formula & symmetry & system & functional & V/N [Å³/atom] \\
\hline
Ti$_3$As & Pm$\bar{3}$n & - & MACE-MPA-0 (machine-learned potential) & 15.5 \\
In$_8$Al$_2$AsPSb$_8$ & C222 & - & DFT (PBEsol) & 31.9 \\
MgCu$_5$S$_5$Se & P3m1 & - & MACE-MPA-0 (machine-learned potential) & 19.3 \\
ZrIn2 & I41/amd & - & DFT (PBEsol) & 21.6 \\
Co$_4$Ni$_3$Ir & P2/m & - & DFT (PBEsol) & 11.0 \\
HfTi5Sn4 & P4/m & - & PET-OMat-S (machine-learned potential) & 20.0 \\
IrPt$_2$PdSi$_4$ & Pm & (010) plane strained biaxially by -1% & DFT (LDA) & 14.3 \\
CaZnSi & P6$_3$/mmc & - & DFT (r2SCAN) & 21.1 \\